Computed values

Formula; Space group; Method; Result
RuMo2S4; P-1; r²SCAN; "bulk over shear modulus 1.49; longitudinal sound speed 4.45 km/s; transverse sound speed 2.65 km/s; mean sound speed 2.94 km/s; Debye temperature 324 K; minimum lattice thermal conductivity 0.75 W/(m K)"
CaCdPb; P-62m; r²SCAN; "nearest neighbours (Cd–Pb) 2.97 Å; nearest neighbours (Ca–Pb) 3.32 Å"